Simulation summary

AM05 run on NaZnBN2 (I-4m2, no. 119) finished: mean electronic dielectric constant ε∞ = 3.792, mean long-wavelength refractive index = 1.947
r2SCAN run on GeS2 (I-42d, no. 122) finished: mean electronic dielectric constant ε∞ = 5.313, mean long-wavelength refractive index = 2.305, linear birefringence (e-ray index minus o-ray index) = 0.044 [experimental value: GeS2 (amorphous): refractive index = 2.2 (at 589 nm)]
PBEsol run on MgGa2Se4 (I-42m, no. 121) (remark: doubtful) finished: mean electronic dielectric constant ε∞ = 7.116, mean phonon thermal conductivity κph at a temperature of 300 K = 8.660 W/m-K, phonon thermal conductivity perpendicular to the c-axis at 300 K = 10.77 W/m-K, phonon thermal conductivity along the c-axis at 300 K = 4.431 W/m-K, mean phonon thermal conductivity κph at 300 K, excluding phonon-isotope scattering = 8.935 W/m-K, mean long-wavelength refractive index = 2.668
LDA run on SrMgO2 (P3121, no. 152) finished: mean electronic dielectric constant ε∞ = 3.385, mean long-wavelength refractive index = 1.840, linear birefringence (e-ray index minus o-ray index) = 0.013
PBEsol run on KRhS2 (P-3m1) (remark: doubtful) finished: mean electronic dielectric constant ε∞ = 9.868, mean long-wavelength refractive index = 3.141
r2SCAN+D3(BJ) run on GaZn2SbSO5 (P1, no. 1) (remark: doubtful) finished: mean electronic dielectric constant ε∞ = 5.184, mean long-wavelength refractive index = 2.277
PBEsol run on Cs2CuAuI6 (I4/mmm, no. 139) (remark: doubtful) finished: mean electronic dielectric constant ε∞ = 11.44, mean long-wavelength refractive index = 3.382
r2SCAN run on Cs2BaSrF6 (Fm-3m, no. 225) finished: mean electronic dielectric constant ε∞ = 2.147, mean long-wavelength refractive index = 1.465, linear birefringence (e-ray index minus o-ray index) = 0.000